UO₃ [P2₁2₁2₁], shear strain of +3.6% between the [100] and [010] directions
functional: PBEsol
remark: without LO-TO splitting
highest phonon wavenumber at q = 0 (without LO–TO splitting): 777 cm-1